Simulation summary

MACE-MPA-0 (machine-learned potential) gives RbLuOS (space group R3m) a bulk modulus B of 63 GPa.
GFN1-xTB (tight binding) gives Al4AsP3 (space group Pm) a bulk modulus B of 44 GPa.
PET-OMat-S (machine-learned potential) predicts that In6P4SbAs (space group Pm) has a bulk modulus B of 51 GPa.
LDA predicts that KNaSe (space group F-43m) has a bulk modulus B of 24 GPa.
PET-OMat-S (machine-learned potential) gives Hf5ZrN8 (space group I-4) a bulk modulus B of 141 GPa.
PBE+D3(BJ) gives WMoO4 (space group Cm) a bulk modulus B of 106 GPa.
MACE-MPA-0 (machine-learned potential) predicts that PdNi (space group C2/m) has a bulk modulus B of 168 GPa.
PBE predicts that cubic CaTiO3 (space group Pm-3m) has a bulk modulus B of 175 GPa. In experiments on CaTiO3 (Pnma), the bulk modulus is 179 GPa.
PET-MAD-S 1.6 (machine-learned potential) predicts that WMoS3O (space group Amm2) has a bulk modulus B of 179 GPa.
PBEsol predicts that Al2AsSb (space group R3m) has a bulk modulus B of 61 GPa.
SevenNet-0 (machine-learned potential) predicts that Ba2CaPbNb4O12 (space group I4/mmm) has a bulk modulus B of 169 GPa.
PET-OMAD-S (machine-learned potential) gives Zr3CP (space group R3c) a bulk modulus B of 147 GPa.